DFT results

Task: estimate the r²SCAN result for Mn2Fe3 (space group P4/mmm).
Answer: number of electrons in occupied 3d states per Mn atom 5.7, occupied Mn 3d band center relative to the Fermi level -2.71 eV, number of electrons in occupied 3d states per Fe atom 6.7 and occupied Fe 3d band center relative to the Fermi level -2.87 eV

Task: estimate the r²SCAN result for GaIn₆Mg₁₂ (space group #148).
Answer: number of electrons in occupied 5s states per In atom 1.5, occupied In 5s band center relative to the Fermi level -5.46 eV, number of electrons in occupied 5p states per In atom 3.1, occupied In 5p band center relative to the Fermi level -2.92 eV, number of electrons in occupied 4s states per Ga atom 1.5 and occupied Ga 4s band center relative to the Fermi level -5.54 eV

Q: What does r²SCAN give for Ni₅Cr₃ (space group #65)?
A: The number of electrons in occupied 3d states per Cr atom is 5.1, the occupied Cr 3d band center relative to the Fermi level is -2.05 eV, the number of electrons in occupied 3d states per Ni atom is 8.8 and the occupied Ni 3d band center relative to the Fermi level is -2.17 eV.

Task: estimate the r²SCAN result for EuPdP (space group P63/mmc).
Answer: number of electrons in occupied 5d states per Eu atom 1.6, number of electrons in occupied 4f states per Eu atom 6.7, occupied Eu 4f band center relative to the Fermi level -0.34 eV, number of electrons in occupied 4d states per Pd atom 9.2, occupied Pd 4d band center relative to the Fermi level -3.32 eV and number of electrons in occupied 3p states per P atom 3.8

Task: estimate the r²SCAN result for BiIn₂Ba₅ (space group #140).
Answer: number of electrons in occupied 5p states per Ba atom 6.0, occupied Ba 5p band center relative to the Fermi level -14.47 eV, number of electrons in occupied 5s states per In atom 1.5, occupied In 5s band center relative to the Fermi level -5.01 eV, number of electrons in occupied 5p states per In atom 3.2 and occupied In 5p band center relative to the Fermi level -0.96 eV

Q: What does r²SCAN give for Cu₃Pd₂Sc (space group #15)?
A: The number of electrons in occupied 3d states per Sc atom is 1.8, the occupied Sc 3d band center relative to the Fermi level is -2.79 eV, the number of electrons in occupied 4d states per Pd atom is 9.4, the occupied Pd 4d band center relative to the Fermi level is -3.21 eV, the number of electrons in occupied 3d states per Cu atom is 9.8 and the occupied Cu 3d band center relative to the Fermi level is -2.83 eV.

Q: What does r²SCAN give for CoFe₂CrP₂ (space group #26)?
A: The number of electrons in occupied 3p states per P atom is 3.8 and the occupied P 3p band center relative to the Fermi level is -5.65 eV.

Q: What does r²SCAN+rVV10 give for C₂H₄F₂O₆Pb₂S₂ (space group #15)?
A: The number of electrons in occupied 6s states per Pb atom is 1.9, the barycentre of the filled part of the Pb 6s band referenced to the valence band edge E_v is -4.59 eV, the number of electrons in occupied 6p states per Pb atom is 0.7, the barycentre of the filled part of the Pb 6p band referenced to the valence band edge E_v is -3.91 eV, the number of electrons in occupied 1s states per H atom is 0.6 and the barycentre of the filled part of the H 1s band referenced to the valence band edge E_v is -4.87 eV.

Task: estimate the r²SCAN+U result for Ba2LaCo2TaO8 (space group P2/m).
Answer: number of electrons in occupied 5p states per Ba atom 5.9, barycentre of the filled part of the Ba 5p band referenced to the valence band edge E_v -12.06 eV, number of electrons in occupied 5d states per La atom 1.2, barycentre of the filled part of the La 5d band referenced to the valence band edge E_v -3.40 eV, number of electrons in occupied 4f states per La atom 0.2 and barycentre of the filled part of the La 4f band referenced to the valence band edge E_v -2.23 eV

Task: estimate the r²SCAN result for Ga₃InZn (space group #107).
Answer: number of electrons in occupied 4s states per Ga atom 1.2, occupied Ga 4s band center relative to the Fermi level -6.07 eV, number of electrons in occupied 4p states per Ga atom 2.2 and occupied Ga 4p band center relative to the Fermi level -3.95 eV

Task: estimate the r²SCAN result for Al₂VTa (space group #139).
Answer: number of electrons in occupied 5d states per Ta atom 4.3, occupied Ta 5d band center relative to the Fermi level -2.39 eV, number of electrons in occupied 3d states per V atom 3.9, occupied V 3d band center relative to the Fermi level -1.74 eV, number of electrons in occupied 3p states per Al atom 2.3 and occupied Al 3p band center relative to the Fermi level -3.73 eV

Q: What does r²SCAN give for AuCu₄Sr₂As₃ (space group #115)?
A: The number of electrons in occupied 3d states per Cu atom is 9.8, the occupied Cu 3d band center relative to the Fermi level is -3.03 eV, the number of electrons in occupied 5d states per Au atom is 9.8, the occupied Au 5d band center relative to the Fermi level is -4.91 eV, the number of electrons in occupied 4s states per As atom is 1.7 and the occupied As 4s band center relative to the Fermi level is -11.32 eV.